Task: estimate the GGA-PBEsol result for a neutral Va_Ti center (site 1 of 2) in VTi3O8 in Cmmm (supercell of 24 atoms) (remark: doubtful).
Answer: N(E) within ~0.4 eV of EF 0.313 states/eV per atom and degree of spin polarisation around EF -26.80 %

Task: estimate the LDA result for IrMgSr3O6 in R-3c.
Answer: formation energy per atom -2.63 eV per atom